Computed values

NaSrHfNbO6 in F-43m
functional: DFT-r2SCAN
electron effective mass: 0.52 electron masses

Zn3In2Se6 in R3, +2.25% uniaxial strain along [11-20], other dimensions held
functional: DFT-HSE06
electron effective mass: 0.15 electron masses